Simulation summary

With r2SCAN+U, we obtain for manganese sulfite (space group R3̄, No. 148) a dω_max/dP of 5.7 cm-1/GPa, a Grueneisen coefficient of the highest-lying vibrational mode of 0.40, a minimum mode Grüneisen parameter for frequencies at or above 50 cm-1 of -1.5 and a bulk modulus of 68 GPa. Calculations on SnBeAsP (space group Cc, No. 9) with r2SCAN yield an average on-site harmonic force constant for beryllium of 123 N/m, an average on-site harmonic force constant for tin of 188 N/m, an average on-site harmonic force constant for arsenic of 167 N/m and an average on-site harmonic force constant for phosphorus of 178 N/m. Calculations on ordered Ga₀.₈₇₅Al₀.₁₂₅P (space group F4̄3m, No. 216) (300 K) with r2SCAN yield a cubic anharmonic force as a percentage of the harmonic force at classical thermal displacements of 15 and a percentage contribution of four-phonon processes to the scattering of heat-carrying phonons of 10. With r2SCAN, we obtain for Ir₂SrP₂ (space group P3₂21, No. 154) a direction-averaged coefficient of linear thermal expansion (CLTE) at 300 K of 6.9 ppm/K, a mean αL (300–1000 K) of 7.5 ppm/K, a mean linear CTE at 300 K (full QHA) of 7.2 ppm/K, a mode-averaged Grüneisen parameter ⟨γ⟩ at T = 300 K of 1.47, a thermal pressure slope αV·KT at 300 K of 2.9 MPa/K and a relative volume increase due to zero-point motion of 0.39 % of volume. When AgInS2 (I-42d) is measured, the refractive index is 2.5 (chalcopyrite). With r2SCAN, we obtain for tetragonal silver indium sulfide an electronic part of the relative permittivity (εel) of 6.63, an ionic dielectric constant of 3.07, a refractive index n of 2.58, a double refraction of 0.006, a sub-bandgap reflectance of 0.194 and an electronic polarisability of 15.3 Å³ per formula unit. With r2SCAN, we obtain for ordered PbZr₀.₇₅Ti₀.₂₅O₃ (space group Cm, No. 8) a spontaneous polarization of 81.0 μC cm⁻², a ferroelectric switching barrier (upper bound) of 39.2 meV per atom, an upper bound on the polar well depth of 39.2 meV per atom, an intrinsic coercive field Ec (upper bound) of 9.3 MV/cm and a nonpolar reference energy per atom above the polar state of 39.2 meV per atom. With r2SCAN, we obtain for hafnium(IV) sulfate (space group Pnma, No. 62) a phonon free energy at 50 K of 98 meV per atom, a phonon free energy at 100 K of 96 meV per atom, a phonon free energy at 200 K of 88 meV per atom, a phonon free energy at 298 K of 74 meV per atom, a phonon free energy at 600 K of 1 meV per atom and a phonon free energy at 1000 K of -146 meV per atom. With HSE06 + SOC, we obtain for mobile electrons in ScBiS₃ (space group R3c, No. 161) a S at carrier concentration 1e+18 cm⁻³ and T = 600 K of -606 uV/K, a S at carrier concentration 1e+19 cm⁻³ and T = 600 K of -409 uV/K, a S at carrier concentration 1e+20 cm⁻³ and T = 600 K of -218 uV/K and a S at carrier concentration 1e+21 cm⁻³ and T = 600 K of -75 uV/K. Calculations on GeNTe (space group C2/m, No. 12) with r2SCAN+rVV10 (remark: has imaginary modes) yield a wavenumber of the most imaginary phonon mode of -87 1/cm and a high-frequency edge of the phonon DOS of 2375 1/cm. Calculations on zinc tin phosphide (space group P4̄m2, No. 115) (300 K) with r2SCAN yield a median MFP of heat-carrying phonons of 480 nm, a median phonon group velocity (heat-carrying modes) of 2.7 km s⁻¹ and a median phonon scattering time for heat-carrying modes of 170 ps. Calculations on hole transport in Hg₄Pt (space group Im3̄m, No. 229) with r2SCAN + SOC (remark: The undoped crystal's own electrons and holes change the coefficient by 10 μV/K or more up to 10²¹ per cm³ at 300 K, up to 10²¹ at 600 K and up to 10²¹ at 900 K, and the second set's often at heavier doping and lower temperature too. Those values hang on the overlap, and on giving electrons and holes the same relaxation time. HSE06 gives these bands no gap) yield a S at carrier concentration 1e+18 cm⁻³ and T = 900 K of 39 uV/K, a S at carrier concentration 1e+19 cm⁻³ and T = 900 K of 39 uV/K, a S at carrier concentration 1e+20 cm⁻³ and T = 900 K of 39 uV/K and a S at carrier concentration 1e+21 cm⁻³ and T = 900 K of 35 uV/K. With r2SCAN, we obtain for YSc4Pd5 (space group P4/mmm) a ħω_max of 34 meV. Calculations on monoclinic cobalt diantimonide with r2SCAN + SOC (remark: The undoped crystal's own electrons and holes change the coefficient by 10 μV/K or more up to 10²⁰ per cm³ at 300 K, up to 10²⁰ at 600 K and up to 10²¹ at 900 K, and the second set's often at heavier doping and lower temperature too. Those values, of which some even have their sign reversed, hang on the overlap, and on giving electrons and holes the same relaxation time. HSE06 gives these bands no gap) yield an intrinsic S at 300 K of 2 uV/K, an intrinsic S at 600 K of -1 uV/K and an intrinsic S at 900 K of -8 uV/K. With r2SCAN+rVV10, we obtain for InCdAgS₃ (space group Cm, No. 8) (300 K) a cubic anharmonic force as a percentage of the harmonic force at classical thermal displacements of 23, a percentage contribution of four-phonon processes to the scattering of heat-carrying phonons of 42 and a coherence contribution to lattice thermal conductivity in percent of 9. With HSE06 + SOC, we obtain for hole transport in Ca₃B₂S₆ (space group C2/c, No. 15) a S at carrier concentration 1e+18 cm⁻³ and T = 600 K of 697 uV/K, a S at carrier concentration 1e+19 cm⁻³ and T = 600 K of 498 uV/K, a S at carrier concentration 1e+20 cm⁻³ and T = 600 K of 299 uV/K and a S at carrier concentration 1e+21 cm⁻³ and T = 600 K of 104 uV/K. With r2SCAN+U, we obtain for Bi2FeSnO6 (space group P21/c) a high-frequency edge of the phonon DOS of 607 1/cm, a highest LO phonon frequency at Γ of 597 1/cm, a mean phonon frequency of 280 1/cm, a Debye temperature from the mean phonon frequency of 537 K, a largest frequency gap in the phonon band structure of 0 1/cm and a zero-point energy correction of 52.0 meV per atom.